Calculated properties

| Crystal | Symmetry | Case | Functional | Remark | Result |
|---|---|---|---|---|---|
| Mn4Ge | I4/m | - | r2SCAN meta-GGA | - | density 6.82 g/cc; cohesive energy per atom 3.49 eV per atom; density of states at the Fermi level 0.438 per eV per atom |
| Pd3S8 | R-3 | - | PBEsol+DMFT at 600 K with a fixed double counting, paramagnetic | - | paramagnetic DMFT band gap 0.0 eV; effective mass enhancement from dynamical mean-field theory 1.10; DMFT Sommerfeld coefficient C_el/T per formula unit 12.1 mJ/(mol K²); largest instantaneous local magnetic moment along one axis from DMFT 0.94 μ_B; largest long-time local moment (z component, paramagnetic DMFT) 0.08 μ_B |
| PdMn2 | Fd-3m | (100) surface plane | r2SCAN meta-GGA | - | specific surface energy 0.7 J m-2 |
| Re4Al6La6Sr6Ba3O35 | Immm | - | HSE06 hybrid DFT | the magnetic order is undecided | maximum local moment m_max 1.32 μ_B; volume magnetization μ_0M 0.00 T; energy of the lowest non-ferromagnetic order relative to the ferromagnetic state -189 meV per magnetic atom |
| In2Mg3N4 | P21/c | spin polarization neglected | r2SCAN meta-GGA | - | atomic volume 13 A^3/atom |
| Nb2Ti3Sb | Ama2 | - | r2SCAN meta-GGA | the magnetic order is undecided | magnetic moment per atom 0.3 Bohr magnetons per atom |
| Zn3Mn2Sb4 | P-3m1 | - | r²SCAN+rVV10 | - | magnetic moment per atom 0.8 Bohr magnetons per atom |
| ZrGe3 | Pmma | - | r2SCAN meta-GGA | - | density 6.63 g/cc; formation energy with respect to competing phases 44 meV per atom; cohesive energy per atom 4.76 eV per atom; density of states at the Fermi level 0.21 per eV per atom |
| Pr4Mn8GeSi3C4 | Pmm2 | - | r²SCAN+Gutzwiller | - | DFT+Gutzwiller mass renormalization 1.20 |
| Sc2MgSe4 spinel | - | - | an optimally tuned hybrid (PBE-based) | - | tuned short-range Hartree–Fock exchange fraction 36.9 %; spread of the Wannier function used for tuning 2.44 Å² |
| ZrAl2O5 | Pmmn | - | r2SCAN meta-GGA | - | heat of formation -3.4 eV per atom |
| Pt2MnAsF3 | P-1 | - | r²SCAN+rVV10 | - | heat of formation -1.7 eV per atom |